revPBE run on rock-salt germanium carbide [Fm-3m], (001) surface, 4.3 Å slab (remark: doubtful: it includes the strain energy of another functional's geometry) finished: surface energy = 0.53 J/m2
MACE-MPA-0 (machine-learned potential) run on W3Mn [R-3m], (0001) surface, 3.6 Å film finished: surface energy = 3.08 J/m2
DFT (PBEsol) run on trigonal TiCaO2Te [P3m1], (11-20) surface, 3.7 Å slab (remark: doubtful: it includes the strain energy of another functional's geometry) finished: surface energy = 0.42 J/m2
DFT (PBE) run on CdHfO3 [R3c], (11-20) surface, 5.5 Å film (remark: doubtful: it includes the strain energy of another functional's geometry) finished: surface energy = 0.98 J/m2
RPBE run on PdCuSn2 [Pnnm], (010) surface, 3.5 Å film (remark: doubtful: it includes the strain energy of another functional's geometry) finished: surface energy = 0.64 J/m2
DFT (PBE) run on tetragonal K2BrI [P4/mmm], (110) surface, 8.9 Å slab finished: surface energy = 0.12 J/m2
CHGNet 0.3.0 (machine-learned potential) run on Ca2Zn2S3Se [P3m1], (11-20) surface, 4.2 Å film finished: surface energy = 0.16 J/m2
DFT (PBEsol) run on trigonal TaCr3CN3 [P3m1], (11-20) surface, 6.9 Å slab (remark: doubtful) finished: surface energy = 2.57 J/m2